First-principles data

Q: What does PBEsol on r2SCAN geometries give for amorphous Nb2O5 with one added La atom (q = +3, EF = Eg/2 above the VBM, average of the lowest-energy sites of all cells) (remark: not checked against measurements; a learned potential made the glass; the glass settled further in some cells)?
A: The E_sol (ref. bulk La) is -8.19 eV and the formation energy with μ_La set to the energy of an isolated La atom is -12.93 eV.

Task: estimate the PBEsol on r2SCAN geometries result for one Au interstitial in organosilicate glass (SiCOH) with one CH3 per Si (q = +2, EF = Eg/2 above the VBM, average of the lowest-energy sites of all cells) (remark: not checked against measurements; the glass is a bond-switching model).
Answer: E_sol (ref. bulk Au) 6.94 eV and formation energy with μ_Au set to the energy of an isolated Au atom 3.20 eV

Task: estimate the r2SCAN+rVV10 result for one He atom in Y2O3 in non-crystalline form (min.-energy site, 1 cell, d(center–nearest atom) = 2.43 Å in pristine glass, min. contact d(He···Y) = 2.46 Å) (remark: not checked against measurements; a learned potential made the glass).
Answer: E_sol (vs. free gas, < 0 if bound) 0.15 eV and zero-point energy correction to the solution energy 0.05 eV

Q: What does r2SCAN+rVV10 on r2SCAN geometries give for a single Ir impurity atom in a borosilicate glass of composition four B to 15 Si (q = -1, EF = Eg/2 above the VBM, average of the lowest-energy sites of all cells) (remark: not checked against measurements; the glass is a bond-switching model)?
A: The E_sol (ref. bulk Ir) is 6.03 eV and the formation energy with μ_Ir set to the energy of an isolated Ir atom is -1.54 eV.

Q: What does PBE0-D3(BJ) on r2SCAN+rVV10 geometries give for one HCl molecule in GeSe2 in non-crystalline form (min.-energy site, 1 cell, d(center–nearest atom) = 1.82 Å in pristine glass, min. contact d(H···Se) = 2.30 Å) (remark: not checked against measurements; a learned potential made the glass; counted from a lower form of the glass)?
A: The E_sol (vs. free gas, < 0 if bound) is -0.46 eV.

Q: What does RPBE on rescaled r2SCAN geometries give for the V_Mo–N complex in molybdenum phosphide (space group P-6m2) (3 P and 1 Mo around N, counting Mo vacancy formation relative to pure Mo, N supplied by NH3 with loss of H2) (remark: not checked against measurements)?
A: The energy of solution ΔE_sol (ZPE not included) is 4.87 eV and the E_sol incl. r2SCAN ZPE is 4.47 eV.

Task: estimate the optB86b-vdW on r2SCAN geometries result for In_Al in vanadium aluminum carbide (space group P63/mmc) (remark: not checked against measurements).
Answer: In impurity formation energy, referenced to bulk In and bulk Al 0.84 eV

Task: estimate the r2SCAN on r2SCAN+rVV10 geometries result for one N2 molecule in amorphous Y2Si2O7 (at one cell's lowest site, centred 2.47 Å from the nearest atom of the undisturbed glass, closest contact N to O 2.54 Å) (remark: not checked against measurements; a learned potential made the glass).
Answer: E_sol (vs. free gas, < 0 if bound) 0.57 eV